First-principles data

Task: estimate the DFT-r2SCAN result for an O atom (bonded to 1 In and 2 Ga; 3.69 Å from the defect) at an O vacancy holding one H (charge -1; as H on metal; the missing O was bonded to 1 In and 2 Ga; nearest metals Ga at 1.8 Å, Ga at 2.0 Å, In at 2.5 Å, Zn at 3.3 Å and Ga at 3.4 Å) in amorphous In-Ga-Zn oxide (In:Ga:Zn = 1:4:1) (remark: such values missed their lab check; a learned potential made the glass; it may ionize in a larger cell; metals trap two of the electrons, and in HSE06 such forms are almost never as stable as charge +1).
Answer: NQCC C_Q for ¹⁷O 6.39 MHz and quadrupolar asymmetry 0.52

Task: estimate the r2SCAN+rVV10 result for a 6-atom Zn cluster on Cu(111) (lowest heaped or upright form).
Answer: shortest Zn-Zn distance in the cluster 2.47 Å, minimum distance to surface Cu atoms 2.40 Å, Bader net charge on the supported cluster (positive = electron-deficient) 0.62 e, net Hirshfeld spin moment of the cluster 0.0 Bohr magnetons and adhesion energy of the cluster to the support, without cluster relaxation energy (positive = attractive) 8.21 eV

Task: estimate the RPBE at r2SCAN's lattice result for Mn on Ga's site next to S on N's site in wurtzite GaN [P63mc] (charge +1, Cs symmetry, local vibrational mode: the highest of 3, in a phonon gap) (remark: its lab check passed, but had no case like this).
Answer: harmonic frequency 400 cm-1

Task: estimate the RPBE on rescaled r2SCAN geometries result for a single N atom inserted into amorphous Ta4N (single cell, most stable site, Ta neighbors at 2.08, 2.10, 2.22, 2.31, 2.39, 2.39 Å, ZPE not included) (remark: not checked against measurements; a learned potential made the glass).
Answer: dissolution energy per atom from gaseous N2 at the most stable site -2.10 eV

Q: What does r2SCAN on HSE06 geometries give for the carbon-silicon pair (CO–SiZr) in monoclinic O2Zr [#14] (charge -1, spin 1/2, on the O site with 4 Zr at a mean 2.21 Å, about C1 symmetry, nucleus: Zr with 6 O at 2.03 to 2.35 Å and 1 C at 2.35 Å, 2.35 Å from the atom with the most spin) (remark: this charge is never the stable one; the isotropic part is numerically unsure by about 3 MHz; the isotropic part lacks core polarization; in a test radical the isotropic part was over 25% off the all-electron value)?
A: The ⁹¹Zr isotropic hyperfine coupling constant is -8.29 MHz.

Q: What does r2SCAN+rVV10//rev-vdW-DF2 give for SiH2I2* dissociation into SiHI2* and H* on the Si-terminated (112) surface of tetragonal MoSi2 with 14.5 preadsorbed F atoms per nm² (simulation cell of 1.24 nm² in the surface plane) (remark: the same calculation in rev-vdW-DF2 missed its lab check on clean surfaces' barriers; the layer has a lower arrangement that the search missed; the surface itself rearranges; the layer rearranges into a higher form than its reference, and a lower one may exist; may include a further rebuilding of the surface)?
A: The transition-state energy referenced to the vapour-phase reactant is 0.78 eV.

Q: What does HSE06 on r2SCAN geometries give for F-43m ZnSe with [Cl_Se] = 1.4×10²¹ cm⁻³ (6.25% of Se sites) (periodically doped with neutral impurities, r2SCAN cell parameters from before doping, excluding SOC) (remark: not checked against measurements)?
A: The ratio of free-electron concentration to dopant concentration is 1 and the computed forbidden energy gap of the dopant-free host is 2.377 eV.

Q: What does rev-vdW-DF2 give for the dissociation of adsorbed HCOOH to adsorbed HCO and OH on the Mo(321) surface with C6H6 preadsorbed at a coverage of 1.2 nm⁻² (simulation cell of 1.67 nm² in the surface plane) (remark: this method missed its lab check on clean surfaces' barriers; the clean surface's cell may differ in width)?
A: The difference in gas-referenced transition-state energy between the covered and clean surfaces (covered − clean) is -0.06 eV.

Q: What does DD-PBE0 on HSE06 geometries give for Ca on Al's site next to Zr on Al's site in alpha-Al2O3 [R-3c] (charge +2, spin 1, about C1 symmetry, nucleus: Al with 6 O at 1.80 to 2.03 Å, 1.97 Å from the atom with the most spin, mean of 2 alike) (remark: the isotropic part lacks core polarization)?
A: The isotropic ²⁷Al HFCC is -8.64 MHz and the b(²⁷Al) = (A∥ − A_iso)/2 is -0.29 MHz.

Task: estimate the DFT-HSE06 result for Li on Al's site next to Ti on Al's site in wurtzite AlN [P63mc] (charge +1, spin 1, about C1 symmetry) (remark: the ground state is unsure).
Answer: total spin population on the Al atoms 0.00 electrons, total spin population on the Li atoms 0.07 electrons, total spin population on the N atoms 1.93 electrons and total spin population on the Ti atoms 0.00 electrons

Task: estimate the DFT-HSE06 result for Sr-doped monoclinic ZrO2 (P21/c) with 3.12% of cation sites doped, charge-compensating O vacancies on 1.56% of O sites and uncompensated O vacancies on a further 1.56% (cell and ions relaxed to zero stress, single Zr31SrO62 SQS cell) (remark: not checked against measurements).
Answer: mean static dielectric constant at fixed strain 19.5, direction-averaged optical permittivity 4.64, lowest principal clamped static permittivity ε^S 16.5, middle principal static relative permittivity at fixed strain 20.3 and largest principal static dielectric constant at fixed strain 21.7

Task: estimate the ωB97X-D3(BJ) result for the exchange reaction Zr(C2H5)F3(g) + Zn(C2H5)2(g) → Zr(C2H5)2F2(g) + Zn(C2H5)F(g).
Answer: length of the reacting Zr–F bond in the first reactant 1.91 Å, MBO(Zr–F) for the reacting bond in the first reactant 0.91, Hirshfeld charge of Zr in the first reactant 0.93 e, Zn–C bond length (reacting bond, second reactant) 1.96 Å, Zn–C Mayer bond order in the second reactant (reacting bond) 0.97 and Hirshfeld charge of the zinc atom in the second reactant 0.48 e

Task: estimate the harmonic transition-state theory on rev-vdW-DF2 result for the reaction Co(Me-amd)2* → Co(CH3NC(CH2)NCH3)(Me-amd)* + H* on Si-terminated CoSi2(111) precovered with 2.7 N(CH3)2 per nm² (1.49 nm² cell, Me-amd: N,N'-dimethylacetamidinate) (remark: this method missed its lab check on clean surfaces' barriers; may be too fast, as any rise to the separated fragments isn't counted).
Answer: log10 of the probability of reaction per impinging gas molecule at 300 °C, provided the layer does not block it 0.0

Q: What does PBEsol+SOC + Landauer transport give for hydrogen at the symmetric [-111] tilt boundary Σ7 (321) of bcc tungsten (interstitial solute, 5.32×10¹⁴ atoms/cm²) (remark: the same calculation in r2SCAN missed its lab check on pure metals' clean boundaries; may not be converged)?
A: The solute-induced increase in specific grain boundary resistance is 0.010 fΩ m², the AR is 1.29 fΩ m², the average electron reflection coefficient is 50.1 % and the areal Landauer conductance is 0.3873 ×10¹⁵ S/m².

Q: What does r2SCAN on HSE06 geometries give for beryllium at the silicon position (BeSi) in zinc-blende CSi (3C polytype, charge 0, spin 1, about C2v symmetry, nucleus: Si with 4 C at 1.87 to 1.90 Å, 1.87 Å from the atom with the most spin, mean of 4 alike) (remark: the isotropic part lacks core polarization)?
A: The A_iso(²⁹Si) is 11.5 MHz and the ²⁹Si anisotropic hyperfine parameter b (with A∥ = a + 2b) is -0.48 MHz.

Q: What does harmonic transition-state theory on optB88-vdW//rev-vdW-DF2 give for the CH3CH* → CH2CH* + H* step on a θ-CuAl2(101) slab with mixed Al/Cu termination (remark: the same calculation in rev-vdW-DF2 missed its lab check on barriers)?
A: The log10(k1/s⁻¹), forward step, T = 200 °C is 1.7, the log10(k1/s⁻¹), forward step, T = 300 °C is 3.6, the log10(k1/s⁻¹), forward step, T = 400 °C is 4.9 and the log10 of the reverse rate coefficient in s⁻¹ per surface site at 300 °C, for unit coverages of the reacting species is 3.6.

Q: What does HISS + one-dimensional multiphonon theory with HSE06 coupling give for Os on Cd's site in zinc-blende CdTe [F-43m] (net spin 0 μB at charge +2 and 1 μB at charge +1) (remark: such values missed their lab check badly, and real capture can be far faster)?
A: The direct NMP hole capture cross section, 300 K, charge state +1 is 4.5e-16 cm².

Q: What does DFT-r2SCAN give for cubic AlAs [#216] (under (110)[1-10] shear, all other stress components relaxed)?
A: The τ_true at shear strain γ = 21% is 5.41 GPa, the τ_true at shear strain γ = 24.5% is 6.05 GPa, the τ_true at shear strain γ = 28% is 6.66 GPa, the τ_true at shear strain γ = 31.5% is 7.24 GPa, the τ_true at shear strain γ = 35% is 7.67 GPa and the τ_true at shear strain γ = 38.5% is 7.99 GPa.

Q: What does rev-vdW-DF2//r2SCAN+rVV10 give for the reaction In(dmae)* + 2 F* → In vacancy + InF2(dmae)(g) (dmae = 2-dimethylaminoethoxide) at a top In atom (originally bonded to 3 O and 3 F) on bixbyite-structure In2O3(111) fluorinated to 3.4 F per nm² (lateral cell area of 1.78 nm²) (remark: not checked against measurements)?
A: The energy to desorb the etch product is 5.36 eV.

Q: What does r2SCAN-D4/SMD//B3LYP-D4 with 12 explicit outer waters give for the aqueous equilibrium [Mo(H2O)6]³⁺ + C5H7O2⁻ ⇌ [Mo(C5H7O2)(H2O)4]²⁺ + 2 H2O (ligand, in any protonation state: acetylacetonate) (remark: the same calculation in ωB97M-V/SMD missed its lab check; the method's mean absolute error on like measurements is 2.9 log units)?
A: The log10 K_assoc at T = 25 °C is 16.5.

Task: estimate the LAK on r2SCAN geometries result for an O atom (bonded to 2 In and 1 Ga; 3.07 Å from the defect) at interstitial H (charge -1; as a hydroxyl; nearest metals Ga at 2.6 Å, In at 2.6 Å, In at 2.6 Å, Ga at 3.1 Å and In at 3.2 Å) in amorphous indium-gallium oxide (1:1 In:Ga) (remark: such values missed their lab check; a learned potential made the glass; it may ionize in a larger cell; metals trap two of the electrons, and in HSE06 such forms are almost never as stable as charge +1; includes a lasting rearrangement of the glass).
Answer: NQCC C_Q for ¹⁷O 4.95 MHz

Q: What does optB88-vdW//rev-vdW-DF2 give for the reaction Rh(EtCp)(chd)* → Rh(cyclo[C(CHCH3)CHCHCHCH])(chd)* + H* on Rh(111) precovered with 1.3 (EtCp) per nm² (1.57 nm² cell, chd: 1,3-cyclohexadiene) (remark: the same calculation in rev-vdW-DF2 missed its lab check on clean surfaces' barriers; any barrier to entering the layer is left out)?
A: The transition-state energy referenced to the vapour-phase reactant is -0.80 eV.

Q: What does LC-ωPBE-D3(BJ)/SMD//B3LYP-D4 with no outer waters give for the 2H⁺/2e⁻ reduction of [GeCl2(OH)3]⁻ to [GeCl2(OH)]⁻ and 2 H2O in water (remark: the same calculation in ωB97M-V/SMD missed its lab check; the method's mean absolute error on like measurements is 0.44 V)?
A: The standard reduction potential on the SHE scale is -0.13 V.

Task: estimate the optB88-vdW//rev-vdW-DF2 result for F loss from HfF4* to give HfF3* and F* on the Si-terminated (210) facet of HfSi (axis convention b < c < a) (remark: the same calculation in rev-vdW-DF2 missed its lab check).
Answer: ETS − EIS, with the adsorbed reactant as initial state 0.82 eV and transition-state energy referenced to the vapour-phase reactant -1.53 eV